DFT results

crystal, system, theory, remark, result
a free-standing (100) film of 6 cation layers cut from monoclinic (P21/c) ZrO2, with 2 H2O taken up on each face per 28 Å² cell, r2SCAN+rVV10, not checked against measurements; sensitive to the arrangement of H; the k-mesh can miss a band edge, ionisation energy (mean of both faces) 6.81 eV; electron affinity (mean of both faces) 2.53 eV; computed band gap (counting any surface states) 4.29 eV
"slab model of the orthorhombic Pbcn HfO2 (100) surface (free-standing, 6 cation layers)", "Miller indices referred to a 4.9 × 5.7 × 5.2 Å cell, 2 H2O adsorbed per 30 Å² surface cell on each side", HSE06 on r2SCAN+rVV10 geometries, this method missed its lab check; sensitive to the arrangement of H; the k-mesh can miss a band edge, "ionisation energy (from the bulk band edge, mean of both faces) 8.33 eV"